formula, space group, system, theory, remark, result
(101) orthorhombic Mn5As3 surface, Imm2, -, r2SCAN meta-GGA, -, surface energy 0.59 J/m2
orthorhombic MgCd2O3, Immm, -, r2SCAN meta-GGA, -, density 6.91 g/cm³; energy above competing phases 70 meV/atom; cohesive energy 3.82 eV/atom
Sc7GaN7, P3m1, -, r2SCAN meta-GGA, -, shear modulus 99 GPa; Young's modulus 252 GPa
CuTi16V7O40, P-1, -, r²SCAN+U, -, shear modulus 82 GPa; Young's modulus 214 GPa
Be9C3N2, Pnnm, -, r2SCAN meta-GGA, -, formation energy -0.58 eV/atom
(001) tetragonal LiSr4BiTe3 surface, P4/nmm, "same facet, different termination", r²SCAN+rVV10, -, surface energy 0.43 J/m2
orthorhombic barium molybdate(VI), Pnma, "(210) face, against: GaAs", "band alignment (HSE06, as a correction to r²SCAN+U)", the crystal distorts in a learned potential, barrier for electrons from GaAs by HSE06 1.01 eV; barrier for holes from GaAs by HSE06 3.53 eV; limiting barrier from GaAs by HSE06 at the most stable face 1.01 eV
GeSi4H2, P-3m1, -, "the study of doping limits (r²SCAN+rVV10, against HSE06's band edges)", -, p-type doping limit above the valence-band top -1.05 eV; n-type doping limit below the conduction-band bottom -0.28 eV